{"compound": "gas-phase DEA to MoF5(hmds) forming MoF5⁻ + hmds", "system": "hmds: bis(trimethylsilyl)amido", "method": "PBE0-D3(BJ)//ωB97X-D3(BJ)", "remark": "not checked against measurements", "0 K thermochemical threshold energy [eV]": -0.80}
{"compound": "gas-phase ion-pair formation e⁻ + SeCl(OtBu) → Se(OtBu)⁺ + Cl⁻ + e⁻", "method": "PBE0-D3(BJ)//ωB97X-D3(BJ)", "remark": "not checked against measurements", "0 K thermochemical threshold energy [eV]": 7.30}